{"compound": "zirconium nitride", "space_group": "Fm-3m", "system": "random vacancies on the Zr sublattice, 12% of Zr sites, equivalent to 5.8 per 100 total lattice sites", "method": "LDA on PBEsol geometries", "Fermi-level DOS per atom [states/(eV atom)]": 0.24}